First-principles data

V substituting for Ta in L12 TaRh3 (Pm-3m) (1 in 8) was studied in HSE06 hybrid DFT (remark: doubtful: it includes the strain energy of another functional's geometry), where its substitution energy E$_{sub}$ equals 1.33 eV.
A lead atom occupying an indium lattice site in Ni3Sn-type Ni$_{3}$In (1 out of 6) was studied in GGA-PBEsol, where its substitution energy E$_{sub}$ equals 0.73 eV.